Computed values

Calculations on Sc₂GeS (space group R3̄m) with PET-OMat-S (machine-learned potential) yield an elastic constant C44 of 68.14 GPa, a Poisson's ratio (Hill average) of 0.290, a longitudinal speed of sound in a polycrystal of 5.576 km/s, a transverse speed of sound in a polycrystal of 3.031 km/s and an elastic Debye temperature of 373.9 K.
Calculations on ordered Mg₀.₅Hg₀.₅O (space group R3̄m) with revPBE0 yield an elastic constant C44 of 5.71 GPa and a Poisson's ratio (Hill average) of 0.357.
With DFT (PBEsol), we obtain for IrNbTaTi (space group F4̄3m) an elastic constant C44 of 86.78 GPa, a Poisson's ratio (Hill average) of 0.316, a longitudinal speed of sound in a polycrystal of 5.134 km/s, a transverse speed of sound in a polycrystal of 2.664 km/s and an elastic Debye temperature of 353.6 K.
With PET-OMat-S+D3(BJ) (machine-learned potential), we obtain for GaAl₅N₅P (space group R3) an elastic constant C44 of 81.60 GPa, a highest zone-centre vibration of the computed cell of 695.3 cm⁻¹, an energy of mixing from Al6N5P and Ga6N5P in the R3 structure of -9.537 meV/atom, a Poisson's ratio (Hill average) of 0.262, a Vickers hardness (empirical estimate) of 14.05 GPa and a longitudinal speed of sound in a polycrystal of 8.990 km/s.
Calculations on Cu₄Ni₅ (space group I4/mmm) with MEAM (force field) yield an elastic constant C44 of 107.5 GPa, a Poisson's ratio (Hill average) of 0.309, a longitudinal speed of sound in a polycrystal of 5.436 km/s, a transverse speed of sound in a polycrystal of 2.859 km/s and an elastic Debye temperature of 424.2 K.
Calculations on Mg₃Se₂S (space group Cm) with SevenNet-0 (machine-learned potential) yield an elastic constant C44 of 14.19 GPa, a Poisson's ratio (Hill average) of 0.339, a longitudinal speed of sound in a polycrystal of 5.010 km/s, a transverse speed of sound in a polycrystal of 2.471 km/s and an elastic Debye temperature of 280.0 K.
With DFT (r2SCAN), we obtain for BeBaAsH (space group P3m1) an elastic constant C44 of 48.94 GPa, a Poisson's ratio (Hill average) of 0.199, a longitudinal speed of sound in a polycrystal of 4.793 km/s, a transverse speed of sound in a polycrystal of 2.939 km/s and an elastic Debye temperature of 365.0 K.
With PET-OMAD-S (machine-learned potential), we obtain for ZnNb₂Hf₂ (space group I4/mmm) an elastic constant C44 of 38.13 GPa, a Poisson's ratio (Hill average) of 0.366, a longitudinal speed of sound in a polycrystal of 3.815 km/s, a transverse speed of sound in a polycrystal of 1.756 km/s and an elastic Debye temperature of 223.4 K.
Calculations on AuPO₄ (space group I4̄) with MACE-MPA-0 (machine-learned potential) yield an elastic constant C44 of 25.48 GPa, a Poisson's ratio (Hill average) of 0.202, a longitudinal speed of sound in a polycrystal of 4.105 km/s, a transverse speed of sound in a polycrystal of 2.510 km/s and an elastic Debye temperature of 346.4 K.
With PET-MAD-S 1.6 (machine-learned potential), we obtain for ordered In₀.₇₅Ga₀.₂₅Te (space group R3̄m) an elastic constant C44 of 21.19 GPa, a Poisson's ratio (Hill average) of 0.300, a longitudinal speed of sound in a polycrystal of 3.088 km/s, a transverse speed of sound in a polycrystal of 1.651 km/s and an elastic Debye temperature of 178.6 K.
Calculations on Ni₃Ge₂ (space group R3̄m) with SevenNet-l3i5 (machine-learned potential) yield an elastic constant C44 of 49.45 GPa, a Poisson's ratio (Hill average) of 0.335, a longitudinal speed of sound in a polycrystal of 5.108 km/s, a transverse speed of sound in a polycrystal of 2.543 km/s and an elastic Debye temperature of 359.5 K.
Calculations on Ni₄PdCo (space group P3m1) with EAM (force field) yield an elastic constant C44 of 54.97 GPa, a Poisson's ratio (Hill average) of 0.328, a longitudinal speed of sound in a polycrystal of 5.177 km/s, a transverse speed of sound in a polycrystal of 2.621 km/s and an elastic Debye temperature of 384.7 K.